Simulation summary

Formula & System & Method & Remark & Result \\
\hline
pristine (1̄11) facet of m-ZrO₂ & surface Zr atom (bonded to 7 O, and to O of the adsorbate; 1.5 Å below the adsorbate-free surface's top heavy atom) beside intact adsorbed O3, adsorbate coverage of 0.75 per nm² & r2SCAN ΔSCF on r2SCAN+rVV10 geometries & its lab check passed, but had no case like this; less sure for a transition metal in a compound & core-level Zr 3d5/2 binding-energy shift (relative to the substrate's own line) 0.02 eV; initial-state part of the Zr 3d5/2 shift (relative to the substrate's own line) 0.00 eV; final-state (screening) part of the Zr 3d5/2 shift (relative to the substrate's own line) 0.02 eV \\
gas-phase dissociative electron attachment e⁻ + Hf(NiPr2)(OMe)3 → Hf(NiPr2)(OMe)2⁻ + OCH3 & - & ωB97M-V//ωB97X-D3(BJ) & not checked against measurements & thermochemical threshold energy at 0 K 4.90 eV \\